First-principles data

At the DFT-PBEsol level, Ni2AgCu5 (space group Pmm2) (-3% uniaxial strain along [100], other dimensions held) shows a calculated VBM–CBM gap of 0.0 eV.
Experimentally, unstrained GaSb (zincblende, F-43m) has a band gap of 0.75 eV (300 K, direct). According to DFT-HSE06, GaSb (-0.8% biaxial strain in the (001) plane) has a calculated VBM–CBM gap of 0.7 eV.
According to r2SCAN0, MgZnC (space group P-43m) has a calculated VBM–CBM gap of 2.6 eV.
As measured, unstrained SiC (6H, P63mc) has a band gap of 2.9 eV. According to DFT-PBEsol, moissanite-6H (SiC) (+1.8% shear strain between [11-20] and [1-100]) has a calculated VBM–CBM gap of 1.7 eV.